{"compound": "Ca₂BiInO₆", "space_group": "R-3", "method": "r2SCANh", "calculated smallest direct band-gap energy Eg,dir [eV]": 2.53, "crystal density [g/cm^3]": 6.17, "energy relative to competing phases [meV per atom]": 43}
{"compound": "Co₃Fe₂Cl₁₂", "space_group": "P-31m", "method": "r2SCAN+U", "magnetic moment [μB/atom]": 0.1}
{"compound": "MnPdAs", "space_group": "P4/nmm", "system": "transition: Curie", "method": "r2SCAN linear response, mean field", "linear-response mean-field estimate of the Curie point [K]": 727}
{"compound": "AlRuO₄", "space_group": "P2₁/c", "method": "r²SCAN", "max. atomic moment [μ_B]": 1.41, "μ0M [T]": 0.00, "FM stabilisation energy against the most favourable competing order [meV per magnetic atom]": -166}
{"compound": "Ir2CoGe", "space_group": "I4/mcm", "method": "r²SCAN", "magnetic moment [μB/atom]": 0.0}
{"compound": "LiZrRhSn", "space_group": "F-43m", "method": "HSE06", "calculated smallest direct band-gap energy Eg,dir [eV]": 2.33}
{"compound": "BaMnFe₄O₈", "space_group": "P-62m", "method": "r2SCAN+U", "max. atomic moment [μ_B]": 4.29}
{"compound": "Na₂CrTcO₆", "space_group": "P2₁/c", "method": "r2SCAN+U", "average volume per atom [Å3/atom]": 11}
{"compound": "LiCaRhCl₆", "space_group": "P-31c", "method": "r²SCAN", "average volume per atom [Å3/atom]": 22}
{"compound": "Sc₃Ti₂Sn₃", "space_group": "P6₃/mcm", "method": "GGA-PBE", "E_form [eV/atom]": -0.6}
{"compound": "(C₂H₆O)(Cl₂)", "space_group": "P2₁/m", "method": "r2SCAN+D4", "E_form [eV/atom]": -0.3}
{"compound": "Lu3Cu4Ge4", "space_group": "Immm", "method": "r²SCAN", "magnetic moment [μB/atom]": 0.0}